First-principles data

hybrid DFT (HSE06) gives Li on Zn's site next to interstitial F in InGaZnO4 [P2/m] (Ga and Zn ordered in rows, charge +1, spin 3/2, about C1 symmetry, nucleus: Li with 1 F at 1.87 Å and 3 O at 1.94 to 2.22 Å, part of the defect, 2.41 Å from the atom with the most spin) a ⁷Li A-tensor eigenvalue with the smallest absolute value of -0.55 MHz, an A(⁷Li) principal value (middle in magnitude) of 1.07 MHz and a largest-magnitude principal value of the ⁷Li hyperfine tensor of -1.40 MHz.